Calculated properties

RPBE run on Mo diffusion along the symmetrical [1-10] tilt boundary (Σ = 3, (111) boundary plane) in body-centred cubic W (remark: the same calculation in r2SCAN missed its lab check) finished: Mo–V pair migration energy along [1-10] (W sites) = 0.71 eV, Mo–V pair migration energy along [11-2] (W sites) = 0.71 eV, E_m^[1-10] (Mo interstitial/interstitialcy) = 1.44 eV, E_m^[11-2] (Mo interstitial/interstitialcy) = 1.44 eV